{"compound": "loss of one H atom from adsorbed CH₂C to the surface, forming CHC* and H*, on Si-terminated Mo₅Si₃(110)", "method": "RPBE//rev-vdW-DF2", "remark": "not checked against measurements", "energy of reaction with all species adsorbed separately [eV]": 0.47}
{"compound": "Si₃₆N₂₂C₂₈H₅₄ model of a-SiCN:H at 39 at% H", "system": "reaction Si-CH3 + H2O → Si-OH + CH4 of one molecule with one Si-CH3 bond, lowest found in a search over such bonds", "method": "r²SCAN on r²SCAN+rVV10 geometries", "remark": "the same calculation in r2SCAN+rVV10 missed its lab check on reaction energies; the glass is a bond-switching model", "reaction energy ΔE (from the isolated molecule and bare glass, byproduct released as gas, negative if favorable) [eV]": -1.85}
{"compound": "otherwise H-covered AlN(0001)", "system": "reaction NH2* + H* → NH3(g) (recombinative desorption) at two neighbouring top atoms (Al-NH2 and Al-H), H on three top atoms in four, 1.00 nm² cell", "method": "r²SCAN+rVV10", "remark": "not checked against measurements; the surface rearranged as it relaxed", "reaction energy ΔE with the products at infinite separation [eV]": 4.22}
{"compound": "CH₃N(CH₂)CH₂CH₂N(CH₃)CH₃* → CH₃N(CH₃)CH₂CH₂NCH₃* + CH₂* on Ni/Si-terminated NiSi(111)", "method": "optB88-vdW//rev-vdW-DF2", "remark": "not checked against measurements", "energy of reaction with all species adsorbed separately [eV]": -0.96}